First-principles data

r2SCAN ΔSCF run on amorphous Ga2O3, Ga atom (neighbours O at 1.85, 1.85 and 1.95 Å; H at 1.59 Å; nearest metal Ga at 3.09 Å; 1.59 Å from the defect) at an O vacancy holding two H (charge 0; as two H on metals; the missing O was bonded to 3 Ga; nearest metals Ga at 1.9 Å, Ga at 2.2 Å, Ga at 2.6 Å, Ga at 2.7 Å and Ga at 2.9 Å) (remark: not checked against measurements; a learned potential made the glass) finished: core-level Ga 2p binding-energy shift (relative to its element's mean in the defect-free film) = -0.26 eV
HSE06 ΔSCF on r2SCAN geometries run on amorphous In-Ga-Zn oxide (In:Ga:Zn = 2:3:1), Ga atom (neighbours O at 1.82, 1.89 and 1.91 Å; H at 1.57 Å; nearest metal In at 2.96 Å; 1.57 Å from the defect) at an O vacancy holding one H (charge -1; as H on metal; the missing O was bonded to 2 In, 1 Ga and 1 Zn; nearest metals In at 2.1 Å, Zn at 2.1 Å, Ga at 2.3 Å, In at 2.9 Å and Ga at 3.4 Å) (remark: not checked against measurements; a learned potential made the glass; it may ionize in a larger cell; metals trap two of the electrons, and in HSE06 such forms are almost never as stable as charge +1; without the cell's charged background, about 0.2 eV higher per unit of positive charge) finished: core-level Ga 2p binding-energy shift (relative to its element's mean in the defect-free film) = -0.36 eV